CdHgS2 (R3m)
functional: PBE
lowest optical phonon frequency at Γ (imaginary shown as negative): 31.64 cm⁻¹